Calculated properties

1. SnPb2O4 (P1): DFT-LDA formation energy referenced to the P21/c phases of Sn3O4 and Pb3O4 -45.23 meV atom⁻¹